SrAuP (space group P63/mmc) was studied in WC, where its volume equals 22.7 Å^3/atom.
monoclinic Cs4CdZnGe2 (space group #12) (-3% biaxial strain in the (001) plane) was studied in PET-OMAD-S (machine-learned potential), where its volume equals 37.0 Å^3/atom.
Within LDA, tetragonal Fe2CoPdNi4 (space group #123) is found to have a volume of 10.8 Å^3/atom.
Within r2SCAN, tetragonal Pd2CoIn (space group #123) is found to have a volume of 15.5 Å^3/atom.
Within PBEsol, monoclinic BaSiP2O8 (space group #12) (-1.6% biaxial strain in the (001) plane) is found to have a volume of 12.1 Å^3/atom.
Cd2Hg3ZnS6 (space group Cm) (at 2 GPa) was studied in Stillinger-Weber (force field), where its volume equals 23.4 Å^3/atom.
cubic CaZrPb2O6 (space group #216) was studied in PBEsol, where its volume equals 14.4 Å^3/atom.
triclinic C6F8O4 (space group #2) (at 1.5 GPa) was studied in r2SCAN+D3(BJ), where its volume equals 10.7 Å^3/atom.
Within PBEsol, trigonal GeSi5 (space group #156) is found to have a volume of 20.4 Å^3/atom.
hexagonal PuGa2 (space group #191) (+2.25% biaxial strain in the (11-20) plane) was studied in SevenNet-l3i5 (machine-learned potential), where its volume equals 21.2 Å^3/atom.
PbCa2CuSi2O8 (space group P-3m1) was studied in MACE-MPA-0 (machine-learned potential), where its volume equals 12.6 Å^3/atom.
orthorhombic GeSiCSn (space group #25) was studied in PBEsol, where its volume equals 18.2 Å^3/atom.